First-principles data

formula & symmetry & system & functional & remark & maximum zone-center phonon frequency (no LO-TO splitting) [cm^-1] \\
\hline
IrMo$_{3}$ & No. 223 & +2% uniaxial strain along [111] & HSE12 & without LO-TO splitting & 228 \\